First-principles data

HfZrAu3In3 (space group Fmm2)
functional: DFT-r2SCAN
calculated band-gap energy: 0.00 eV

Ba2HF3 (space group R3m), (11-20) surface, 8.7 Å film
functional: PBE0@PBE
calculated band-gap energy: 4.84 eV

LiBiO3 (11-20) surface (space group R-3c), t_film = 5.4 Å
functional: DFT-PBEsol
calculated band-gap energy: 0.55 eV
lab value: bulk LiBiO3 (Pccn): optical gap = 1.7 eV (diffuse reflectance)

HgZnS2 (11-20) surface (space group P3m1), t_film = 4.0 Å
functional: HSE06@PBE
calculated band-gap energy: 3.15 eV